Simulation summary

## the gas-phase reaction Mo(OEt)6 + H2O → Mo(OH)(OEt)5 + EtOH
ωB97M-V//PBE0-D3(BJ) results
remark: not checked against measurements; the barrier from the reactants' complex may be much higher
activation enthalpy at 298 K (one step, from separated reactants): 59.1 kJ/mol
Gibbs energy of activation at 298 K and 1 bar (one step, from separated reactants): 111 kJ/mol
Gibbs energy of activation at 500 K and 1 bar (one step, from separated reactants): 146 kJ/mol
Gibbs energy of activation at 700 K and 1 bar (one step, from separated reactants): 180 kJ/mol

## bimolecular gas-phase addition step HCl + WO$_{2}$Cl$_{2}$ → WO(OH)Cl$_{3}$
CCSD(T)//ωB97X-D3(BJ) results
remark: not checked against measurements; part of the path wasn't followed, so the barrier may be higher; its basis overbinds saddles with such heavy atoms, so the barrier is probably too low
activation enthalpy at 298 K (from separated reactants, singlet path): 42.7 kJ/mol

## gas-phase reaction Rh(CH$_{2}$CHCH$_{2}$)$_{3}$ + CH$_{3}$OH → Rh(CH$_{2}$CHCH$_{2}$)$_{2}$(CH$_{3}$O) + CH$_{3}$CHCH$_{2}$
ωB97M-V//ωB97X-D3(BJ) results
remark: this method missed its lab check on activation energies; the saddle lies below the separated products
activation enthalpy at 298 K (from separated reactants, singlet path): 51.7 kJ/mol

## gas-phase reaction MoO$_{2}$I$_{2}$ + CH$_{3}$OH → MoO$_{2}$(CH$_{3}$O)I + HI
r²SCAN-D4//ωB97X-D3(BJ) results
remark: the same calculation in ωB97M-V missed its lab check on activation energies
activation enthalpy at 298 K (from separated reactants, singlet path): 28.3 kJ/mol